We ran r2SCAN meta-GGA on YMnIr (Imma) and found that its density is 10.36 g/cm³, its energy above competing phases is -14 meV/atom, its cohesive energy is 5.50 eV/atom and its states at Fermi level is 0.63 per eV per atom. We ran Boltzmann equation in r2SCAN+U on Mg2VO3 (C2/m) (temperature: 300) and found that its mean width of the phonons, as a share of their frequency, in r2SCAN+U at 300 K is 0.6 %.